## tetragonal Sc₂Rh₅CuB₂ (P4/mbm, tetragonal), Li atom occupying a Cu lattice site, 1 out of 4
vdW-DF2 results
N(E) within ~0.4 eV of EF: 0.473 states/eV per atom

## trigonal Ta₂Mo₃CrC₆ (P3m1, trigonal)
r2SCAN+SOC results
N(E) within ~0.4 eV of EF: 0.424 states/eV per atom

## B20 TcSi, Al atom occupying a Si lattice site, 1 out of 16
DFT-r2SCAN results
N(E) within ~0.4 eV of EF: 0.665 states/eV per atom

## hexagonal NbMo₃S₂Se₆ (P6̄m2, hexagonal), I atom occupying a Se lattice site (site 3 of 3), 1 out of 18
r2SCAN+D3(BJ) results
N(E) within ~0.4 eV of EF: 0.339 states/eV per atom

## cubic Pt₇Cu (Fm3̄m, cubic), Ag atom occupying a Pt lattice site (next to 12 Pt), 1 out of 28
DFT-PBEsol results
N(E) within ~0.4 eV of EF: 1.127 states/eV per atom

## Co3NiMn4 (Im-3m)
DFT-r2SCAN results
N(E) within ~0.4 eV of EF: 0.657 states/eV per atom
spin polarization ratio near the Fermi energy: 64.07 %
maximum atom-resolved spin moment: 3.300 μB

## orthorhombic LaPdZn₂Si (Imm2, orthorhombic)
DFT-PBEsol results
N(E) within ~0.4 eV of EF: 0.530 states/eV per atom

## tetragonal WMoGeSi₃ (P4mm, tetragonal)
optB88-vdW results
N(E) within ~0.4 eV of EF: 0.155 states/eV per atom

## trigonal Mg₆PtGa₂ (P31m, trigonal), Pb atom occupying a Mg lattice site (13-fold site), 1 out of 36
DFT-HSE06 results
N(E) within ~0.4 eV of EF: 0.311 states/eV per atom

## orthorhombic Mo₅CrC₆ (Imm2, orthorhombic)
r2SCAN-L results
N(E) within ~0.4 eV of EF: 0.266 states/eV per atom

## orthorhombic Ca₂Ni₂GaC (Immm, orthorhombic), neutral C monovacancy, 24 atoms per supercell
DFT-HSE06 results
N(E) within ~0.4 eV of EF: 0.354 states/eV per atom

## β-dichromium nitride, Ti atom occupying a Cr lattice site, 1 out of 18
HISS+SOC results
N(E) within ~0.4 eV of EF: 0.278 states/eV per atom

## hexagonal Y₃InO (P6₃/mmc, hexagonal), La atom occupying an Y lattice site, La doping level: 5.56%
DFT-PBEsol results
N(E) within ~0.4 eV of EF: 0.818 states/eV per atom

## tetragonal Sr₂CaLaIr (P4/mmm, tetragonal), neutral Sr monovacancy, 30 atoms per supercell
DFT-HSE06 results
N(E) within ~0.4 eV of EF: 0.711 states/eV per atom

## tetragonal V₃Cr₅ (P4/mmm, tetragonal), neutral Cr monovacancy (next to 9 Cr and 5 V), 32 atoms per supercell
DFT-HSE06 results
N(E) within ~0.4 eV of EF: 0.616 states/eV per atom

## SrCuGaN (P4/nmm), neutral N-on-Ga antisite, 32-atom cell
DFT-r2SCAN results
N(E) within ~0.4 eV of EF: 0.307 states/eV per atom

## monoclinic Sr₃CaRh₈ (Cm, monoclinic), neutral Sr monovacancy (next to 12 Rh and 4 Sr), 36 atoms per supercell
r2SCAN+D3(BJ) results
remark: doubtful: the average over energy may be far from the value at the Fermi level itself, and can even change the other way
N(E) within ~0.4 eV of EF: 1.079 states/eV per atom

## Fe3Al (Fm-3m)
DFT-PBEsol results
N(E) within ~0.4 eV of EF: 1.050 states/eV per atom
spin polarization ratio near the Fermi energy: -17.66 %
maximum atom-resolved spin moment: 2.343 μB
measured: ordered moment = 2.18 μB (DO3, for Fe, 300 K, Fe_II site, spin moment, corrected to perfect atomic order)

## hexagonal CaYPd₄Al₂ (P6̄m2, hexagonal), Ta atom occupying an Y lattice site, 1 out of 4
TPSS results
N(E) within ~0.4 eV of EF: 0.529 states/eV per atom

## monoclinic Sn₃Si₂ (Cm, monoclinic), neutral Sn monovacancy (site 1 of 6), 30 atoms per supercell
DFT-PBEsol results
N(E) within ~0.4 eV of EF: 0.244 states/eV per atom

## tetragonal Rh₂NiGa₃ (P4/mmm, tetragonal)
DFT (LDA) results
N(E) within ~0.4 eV of EF: 0.465 states/eV per atom

## monoclinic Cu₂AlTeSe₂ (Cm, monoclinic), N atom occupying a Te lattice site, 1 out of 6
DFT-HSE06 results
N(E) within ~0.4 eV of EF: 0.460 states/eV per atom

## NaCd4As3 (R-3m), Al substituting for Cd (3-fold site), 1 in 16
DFT-PBEsol results
N(E) within ~0.4 eV of EF: 0.139 states/eV per atom

## Ti₂CF₂ MXene, neutral C monovacancy, 35 atoms per supercell
DFT (LDA) results
N(E) within ~0.4 eV of EF: 0.449 states/eV per atom